DFT results

ScHf2Sn (space group Cmcm) / r2SCAN+rVV10 / formation energy: -0.33 eV/atom
CsTaB2O6 (space group Pmn21) / DFT-r2SCAN / formation energy: -2.79 eV/atom
Pb9TiO11 (space group P4) / r2SCAN+rVV10 / formation energy: -1.52 eV/atom
Ba2Pt2In (space group C2/c) / DFT-r2SCAN / formation energy: -0.85 eV/atom
AlSiCN (space group P3m1) / DFT-PBEsol / formation energy: -0.83 eV/atom
BaCr2O4 (space group Pmmn) / DFT-r2SCAN / formation energy: -2.63 eV/atom
Mg32CrPt16Sn15 (space group Fmm2) / DFT-r2SCAN / formation energy: -0.58 eV/atom
DyIrAl (space group Pnma) / DFT-r2SCAN / formation energy: -1.05 eV/atom
CsTbCdTe3 (space group Cmcm) / HSE06+D3 / formation energy: -1.27 eV/atom
cherepanovite (RhAs) / DFT-PBEsol / formation energy: -0.51 eV/atom
monazite-type SrSeO4 / DFT-r2SCAN / formation energy: -1.86 eV/atom; vs observed: formation enthalpy -1142.6 kJ/mol (298 K)
ZrSnO4 (space group I41/a) / r2SCAN+rVV10 / formation energy: -2.80 eV/atom
AgCu2PS4 (space group Pmn21) / DFT-HSE06 / formation energy: -0.37 eV/atom
Ba2HfS4 (space group I4/mmm) / r2SCAN+rVV10 / formation energy: -2.27 eV/atom
KLiTiO3 (space group C2/c) / DFT-r2SCAN / formation energy: -2.76 eV/atom
CuV4O11 (space group Cm) / r2SCAN+U+rVV10 / formation energy: -2.08 eV/atom
Sr3Ag4Ge4 (space group Immm) / DFT-r2SCAN / formation energy: -0.42 eV/atom
Pt2Te3 (space group R-3m) / r2SCAN+D4 / formation energy: -0.42 eV/atom
Sn3SbTe2 (space group Pnma) / r2SCAN+rVV10 / formation energy: -0.17 eV/atom
Zr7Pd16TlGa8 (space group Fm-3m) / DFT-PBEsol / formation energy: -0.69 eV/atom
Ba7YCu16O16 (space group I-42m) / r2SCANh / formation energy: -1.52 eV/atom
Mn6AlSi (space group P4/mmm) / DFT-r2SCAN / formation energy: -0.23 eV/atom
TcSi7O16 (space group P1) / DFT-r2SCAN / formation energy: -2.71 eV/atom
LiSc4O5 (space group I4/m) / DFT-r2SCAN / formation energy: -3.18 eV/atom
Ta3W5 (space group Im-3m) / revTPSS / formation energy: -0.10 eV/atom
CaScPd2 (space group Fm-3m) / DFT-r2SCAN / formation energy: -0.73 eV/atom
wurtsalt ZnZrN2 / r2SCANh / formation energy: -1.15 eV/atom
Be (space group P63/mmc) / DFT-r2SCAN / formation energy: 0.00 eV/atom
K3TeCl (space group P21/m) / r2SCAN+rVV10 / formation energy: -1.58 eV/atom
Ti2ON2 (space group P1) / DFT-r2SCAN / formation energy: -2.13 eV/atom
ordered Ga0.5Al1.5O3 (space group R-3) / r2SCAN+rVV10 / formation energy: -3.05 eV/atom
Cu3ZnV4O14 (space group P1) / r2SCAN+U / formation energy: -1.88 eV/atom